Calculated properties

Sc₂Ir₅Ge [Pbam] by r²SCAN => Sc 3d contribution to N(E_F) in states per eV per Sc atom 0.13, Ir 5d contribution to N(E_F) in states per eV per Ir atom 0.25, Ge 4s contribution to N(E_F) in states per eV per Ge atom 0.018, Ge 4p contribution to N(E_F) in states per eV per Ge atom 0.13
Ag₂CuAlTe₄ [I4̄] by r²SCAN+rVV10 => Ag 4d contribution to N(E_F) in states per eV per Ag atom 0.31, Cu 3d contribution to N(E_F) in states per eV per Cu atom 0.63, Al 3p contribution to N(E_F) in states per eV per Al atom 0.075, Te 5s contribution to N(E_F) in states per eV per Te atom 0.010, Te 5p contribution to N(E_F) in states per eV per Te atom 1.13
BiNiTe [Pmn2₁] by r²SCAN => Bi 6s contribution to N(E_F) in states per eV per Bi atom 0.069, Bi 6p contribution to N(E_F) in states per eV per Bi atom 0.37, Ni 3d contribution to N(E_F) in states per eV per Ni atom 0.75, Te 5s contribution to N(E_F) in states per eV per Te atom 0.048, Te 5p contribution to N(E_F) in states per eV per Te atom 0.51
BaRhAs2 [Cmcm] by r²SCAN => Ba 5d contribution to N(E_F) in states per eV per Ba atom 0.22, Rh 4d contribution to N(E_F) in states per eV per Rh atom 0.67, As 4s contribution to N(E_F) in states per eV per As atom 0.051, As 4p contribution to N(E_F) in states per eV per As atom 0.36
CaIn₃Sn₂ [Cmmm] by r²SCAN => Ca 3d contribution to N(E_F) in states per eV per Ca atom 0.41, In 5s contribution to N(E_F) in states per eV per In atom 0.12, In 5p contribution to N(E_F) in states per eV per In atom 0.38, Sn 5s contribution to N(E_F) in states per eV per Sn atom 0.11, Sn 5p contribution to N(E_F) in states per eV per Sn atom 0.48
ScNi2Al [P63/mmc] by r²SCAN => Sc 3d contribution to N(E_F) in states per eV per Sc atom 0.73, Ni 3d contribution to N(E_F) in states per eV per Ni atom 0.69, Al 3p contribution to N(E_F) in states per eV per Al atom 0.66
Ti₅ZnAl₂ [I4/mmm] by r²SCAN => Ti 3d contribution to N(E_F) in states per eV per Ti atom 1.29, Zn 3d contribution to N(E_F) in states per eV per Zn atom 0.024, Al 3p contribution to N(E_F) in states per eV per Al atom 0.22
FePt₂Ag [R3̄m] by r²SCAN => Fe 3d contribution to N(E_F) in states per eV per Fe atom 0.74, Pt 5d contribution to N(E_F) in states per eV per Pt atom 0.47, Ag 4d contribution to N(E_F) in states per eV per Ag atom 0.039
Ti₅Ir₆In [Cmmm] by r²SCAN => Ti 3d contribution to N(E_F) in states per eV per Ti atom 0.87, Ir 5d contribution to N(E_F) in states per eV per Ir atom 0.27, In 5s contribution to N(E_F) in states per eV per In atom 0.044, In 5p contribution to N(E_F) in states per eV per In atom 0.18
LiYbGaF6 [P-31c] by r²SCAN => Yb 5d contribution to N(E_F) in states per eV per Yb atom 0.00, Yb 4f contribution to N(E_F) in states per eV per Yb atom 2.99, Ga 4s contribution to N(E_F) in states per eV per Ga atom 0.004, Ga 4p contribution to N(E_F) in states per eV per Ga atom 0.001, F 2p contribution to N(E_F) in states per eV per F atom 0.002
TmPtP [P6̄m2] by r²SCAN => Tm 5d contribution to N(E_F) in states per eV per Tm atom 0.48, Pt 5d contribution to N(E_F) in states per eV per Pt atom 0.17, P 3p contribution to N(E_F) in states per eV per P atom 0.19
Sr2AgIn4Ga3 [P-4m2] by r²SCAN => Sr 4d contribution to N(E_F) in states per eV per Sr atom 0.25, Ag 4d contribution to N(E_F) in states per eV per Ag atom 0.054, In 5s contribution to N(E_F) in states per eV per In atom 0.050, In 5p contribution to N(E_F) in states per eV per In atom 0.25, Ga 4s contribution to N(E_F) in states per eV per Ga atom 0.024, Ga 4p contribution to N(E_F) in states per eV per Ga atom 0.22